r²SCANh run on Zn23AgO24 (space group C2/m) finished: volume per atom = 9.8 A^3/atom
r2SCAN run on GaPd2Ge (space group P2_1/m), (011) surface finished: work function Φ = 4.40 eV
r2SCAN run on Ni6GeP2 (space group P-62m) finished: volume per atom = 11.3 A^3/atom
r2SCAN run on TaBO4 (space group I41/amd), interstitial H finished: volume occupied by a single inserted H atom = 4.9 Å3
r2SCAN run on Al2Ti6Ge4C3 (space group C2/c) finished: enthalpy of formation = -0.65 eV atom⁻¹
r2SCAN run on Ti8Al15AuO40 (space group Pm), (101) surface finished: surface formation energy = 0.80 J/m^2
r2SCAN run on LuYGe2 (space group Amm2) finished: shear elastic modulus = 60 GPa, elastic modulus (E) = 146 GPa
r²SCAN, against HSE06's band edges run on NbRhCa2O6 (space group P2_1/c), substitutional N impurity at the O site finished: donor ionization energy = 1.63 eV, acceptor level position above Ev = 1.19 eV, deepest defect level measured from the nearest band edge = 1.19 eV
r²SCANh run on Cd15HgGe16N32 (space group P1) finished: enthalpy of formation = -0.09 eV atom⁻¹
G0W0 from r²SCAN run on Cs7AsTe2 (space group P2_1/m), start: r²SCAN finished: minimum direct gap from r²SCAN-based G₀W₀ = 1.44 eV, difference between the direct and fundamental band gaps (G0W0 from r2SCAN) = 0.11 eV
r²SCAN+rVV10 run on Sn4Pd2CdCaO12 (space group Pmmm) finished: total magnetic moment per atom = 0.00 Bohr magnetons per atom
r²SCAN+rVV10 run on HgHfN2 (space group R-3m) finished: volume per atom = 14.8 A^3/atom